Computed values

At the PBEsol level, an adsorbed aluminum cluster of 4 atoms on single-layer MoSe2 (prior to any reaction with the substrate) (remark: the same calculation in r2SCAN+rVV10 missed its lab check) shows an energy difference between heaped or upright and flat-lying structures (former minus latter) of 0.59 eV.